Crystal & System & Method & Remark & HOMO energy [eV] & LUMO energy (may be a diffuse state) [eV] & Continuum solvation energy [kJ/mol] & Dipole moment (about the center of mass) [D] \\
\hline
[CoCl(OH)(H₂O)₄]+ (solvent: water) & singlet octahedral complex & ωB97M-V/SMD//B3LYP-D4 with no outer waters & a closed shell was kept, though an open one is lower; a species may have a lower form & -10.494 & -0.756 & -337.1 & 6.47 \\
aqueous [Cr(C3H2O4)(H2O)4]⁺ & octahedral, quartet, ligand bound by 2 carboxyl O; ligand, in any protonation state: malonate & ωB97M-V/SMD//B3LYP-D4 with no outer waters & - & -10.242 & 0.151 & -495.0 & 21.82 \\